Computed values

Formula  Symmetry  Method  V/N [A^3/atom]
Ni2GaAs  #31  GGA-PBE  13.8